{"compound": "ZrHfSe₄", "space_group": "Pc", "method": "LAK", "remark": "doubtful: it includes the strain energy of another functional's geometry", "E_mix (ref. ZrSe₂ and HfSe₂, both Pca21) [meV/atom]": 0.407}
{"compound": "PtZrSSe₃", "space_group": "Pm", "system": "freestanding sheet, 1 monolayer", "method": "MS1", "remark": "doubtful: it includes the strain energy of another functional's geometry", "E_f [eV per atom]": -0.9}
{"compound": "YLaAsSb", "space_group": "R3m", "system": "(112̄0) slab, 4.3 Å thick film", "method": "HSE06", "electron affinity [eV]": 3.1}
{"compound": "β-copper pyrovanadate", "space_group": "C2/c", "method": "GGA-PBEsol", "remark": "not the ground state", "Debye temperature from elastic constants [K]": 378.2}
{"compound": "BaLiBO₃", "space_group": "P2₁/c", "system": "Mn(Li), 1 out of 4", "method": "TASK", "total spin moment ms of the cell [Bohr magnetons]": 4, "largest single-site spin moment (m_max) [Bohr magnetons]": 4.244}
{"compound": "Te₂As₂Se", "system": "freestanding sheet", "method": "r²SCAN", "valence band maximum below the vacuum level [eV]": 5.0}
{"compound": "CdMg₂S₂Se", "space_group": "Cmc2₁", "system": "Au(Mg), 1 out of 12", "method": "mBJ", "total spin moment ms of the cell [Bohr magnetons]": 1, "largest single-site spin moment (m_max) [Bohr magnetons]": 0.297}
{"compound": "Sc₇BCl₁₂", "space_group": "R3̄", "system": "Mg(Sc) (next to 6 Cl), 1 out of 14", "method": "HSE06", "remark": "doubtful: it includes the strain energy of another functional's geometry", "substitution energy [eV]": 0.1}
{"compound": "Ga₅In₃P₇As", "space_group": "Pmm2", "system": "Zn(Ga) (site 4 of 5), 1 out of 10", "method": "WC", "remark": "doubtful: it includes the strain energy of another functional's geometry", "substitution energy [eV]": 0.9}
{"compound": "Al₃AgY₄", "space_group": "P4/mmm", "method": "PET-MAD-S 1.6 (machine-learned potential)", "lowest ω_opt(Γ) (< 0 if imaginary) [cm^-1]": 68.10}
{"compound": "CdAlAsSe", "space_group": "R3m", "system": "(11-20) surface, 6.2 Å film", "method": "TASK", "electron affinity [eV]": 3.7}
{"compound": "TaO₂ (tantalum dioxide)", "space_group": "I4₁/a", "system": "(110) slab, 6.8 Å thick film", "method": "SG4", "remark": "doubtful: it includes the strain energy of another functional's geometry", "surface energy γ [J m⁻²]": 0.9}
{"compound": "Ni₂ScLaSi₂", "space_group": "P3̄m1", "method": "r2SCAN+rVV10", "mean atomic volume [Å³ per atom]": 17}
{"compound": "RhKSe₂", "space_group": "P3̄m1", "system": "(101̄0) slab, 13.2 Å thick film", "method": "r²SCAN", "valence band maximum below the vacuum level [eV]": 4.0}
{"compound": "CdZn4SeTe4", "space_group": "Imm2", "method": "GGA-PBEsol", "polycrystalline transverse sound velocity [km/s]": 1.971, "Debye temperature from elastic constants [K]": 216.4}
{"compound": "SnCdPAs", "space_group": "I2₁2₁2₁", "method": "r²SCAN", "harmonic average of the effective mass of holes over crystal directions [m_0]": 0.080, "isotropic shear modulus μ (Hill approximation) [GPa]": 28.49, "Young's modulus (Voigt–Reuss–Hill average) [GPa]": 73.77, "Poisson's ratio (Voigt–Reuss–Hill average)": 0.294, "longitudinal sound velocity vl (polycrystalline) [km/s]": 4.335, "polycrystalline transverse sound velocity [km/s]": 2.340}